hydroxylated α-Al₂O₃ (0001) with a bridging OH density of 15.3 nm⁻², reaction O-H* + SiHMe3 → O-SiMe3* + H2 (first ligand exchange), simulation box cross-sectional area: 1.37 nm2 / r2SCAN+rVV10 / ZPE contribution to Ea (from the adsorbed state) -0.17 eV / zero-point energy correction to the transition-state energy relative to the separated reactants -0.18 eV / ΔZPE of adsorption prior to reaction -0.01 eV / ZPE correction to the reaction energy from separated reactants to separated products -0.29 eV
(101)-oriented alpha-cristobalite SiO₂ with a silanol number of 4.9 OH/nm2 (all single silanols), reaction O-SiI3* + NH3 → O-SiI2(NH2)* + HI (co-reactant's ligand exchange; following O-H* + SiI4 → O-SiI3* + HI; the grafted Si is bonded to one O of the surface), simulation box cross-sectional area: 1.63 nm2 / r2SCAN+rVV10 / ZPE contribution to Ea (from the adsorbed state) -0.08 eV / zero-point energy correction to the transition-state energy relative to the separated reactants 0.07 eV / ΔZPE of adsorption prior to reaction 0.15 eV / ZPE correction to the reaction energy from separated reactants to separated products -0.06 eV
AlN(101̄0) passivated with one OH group per top-layer Al and one H atom per top-layer N, reaction O-H* + TiCl4 → O-TiCl3* + HCl (first ligand exchange), simulation box cross-sectional area: 0.93 nm2 / r2SCAN+rVV10 (remark: other bonds change too) / ZPE contribution to Ea (from the adsorbed state) 0.00 eV / zero-point energy correction to the transition-state energy relative to the separated reactants 0.03 eV / ZPE correction to the reaction energy from separated reactants to separated products -0.09 eV
HfO₂(1̄11) (monoclinic phase, bare surface), ligand transfer O* + COCl2 → O-COCl* + Cl*, which hands Cl to a top Hf atom (originally bonded to 6 O), periodic surface cell, 1.31 nm² in area / r2SCAN+rVV10 (remark: the saddle may be that of another motion) / ΔE_ZPE for the barrier measured from the adsorbed state -0.01 eV / zero-point energy correction to the transition-state energy, relative to the separated reactants 0.02 eV
pristine (101̄0) facet of hexagonal wurtzite ZnO, etch step *OH + *OH → *O + H2O(g) (H2O forming from OH and a neighbouring OH; once the site has reacted with 2 HBr), simulation box with 1.34 nm² in-plane area / r2SCAN+rVV10 (remark: the initial surface may have a lower form) / zero-point energy correction to the activation energy -0.14 eV / zero-point vibrational energy correction to the reaction energy, products at infinite separation -0.12 eV
(2×1) Si₀.₅Ge₀.₅(100) with one hydrogen atom chemisorbed on each atom of the surface dimers, etch step (*Ge)2(*SiH)Ge• + CH3Cl(g) → (*Ge)2(*SiH)GeCl + CH3(g) (the dangling bond taking Cl from CH3Cl), simulation box with 1.22 nm² in-plane area / r2SCAN+rVV10 (remark: one random arrangement of the alloy) / zero-point vibrational energy (ZPVE) correction to the barrier height from the adsorbed state -0.08 eV / ZPE correction to the transition-state energy relative to the separated reactants -0.07 eV / zero-point vibrational energy (ZPVE) correction to the pre-reaction adsorption energy 0.01 eV / ZPE correction to the reaction energy (separated reactants → separated products) -0.18 eV
bare InP(110), reaction Zn(C2H5)2(g) → ZnC2H5* + C2H5* (dissociative adsorption; ZnC2H5 goes to the P atom and C2H5 to the In atom) at two top atoms that face each other across a trough (bare In and bare P), simulation box cross-sectional area: 1.47 nm2 / r2SCAN+rVV10 / ZPE contribution to Ea (from the adsorbed state) -0.03 eV / zero-point energy correction to the transition-state energy relative to the separated reactants -0.04 eV / ΔZPE of adsorption prior to reaction -0.01 eV / zero-point correction to the reaction energy from the separated reactants to the product 0.01 eV
unpassivated GaAs(110) surface, etch step (*As)2(*AsH)GaCl → the surface without it + GaCl(g) (GaCl leaving; once the site has reacted with 1 HCl), simulation box with 1.35 nm² in-plane area / r2SCAN+rVV10 (remark: a structure isn't fully relaxed; it's only for a move to another site; the saddle may be that of another motion) / zero-point energy correction to the activation energy -0.06 eV
fluorinated anatase TiO₂ (001) surface bearing 4.7 terminal F/nm², etch step *TiF + HCl(g) → *TiF-Cl + H (on 1 O) (HCl splitting its H-Cl bond), periodic surface cell, 1.28 nm² in area / r2SCAN+rVV10 (remark: the saddle covers only a later part of the step) / ΔE_ZPE for the barrier measured from the adsorbed state -0.05 eV / zero-point energy correction to the transition-state energy, relative to the separated reactants -0.01 eV
hydroxylated monoclinic ZrO₂(001) surface bearing 7.5 bridging OH per nm², reaction O-AlMeCl* + H2O → O-AlCl(OH)* + CH4 (co-reactant's ligand exchange; following O-H* + AlMe2Cl → O-AlMeCl* + CH4; the grafted Al is bonded to two O and one OH of the surface), simulation box cross-sectional area: 1.07 nm2 / r2SCAN+rVV10 / ZPE contribution to Ea (from the adsorbed state) -0.12 eV / zero-point energy correction to the transition-state energy relative to the separated reactants 0.00 eV / ΔZPE of adsorption prior to reaction 0.12 eV / ZPE correction to the reaction energy from separated reactants to separated products 0.06 eV
Si(110), with one H on each top Si atom, etch step (*Si)(*SiH)2SiH → the surface without it + SiH2(g) (SiH2 leaving, with its neighbour's H), 1.25 nm² cell / r2SCAN+rVV10 (remark: a structure isn't fully relaxed; the saddle covers only part of the step) / zero-point energy correction to the activation energy -0.11 eV
clean Ge(001)-(2×1) surface, reaction B2H6(g) → BH3* + BH3* (dissociative adsorption; the two halves go to neighbouring atoms of two dimers in one row) at whichever two nearby dimer atoms give the lowest path (bare Ge and bare Ge), slab model with a 2.56 nm² lateral cell / r2SCAN+rVV10 / zero-point correction to the reaction barrier measured from an intermediate state -0.10 eV / zero-point energy correction to the transition-state energy relative to the separated reactants -0.14 eV / zero-point vibrational energy (ZPVE) correction to the adsorption energy of the reactant before it reacts 0.02 eV / zero-point energy correction to the reaction energy from the separated reactants to the product -0.12 eV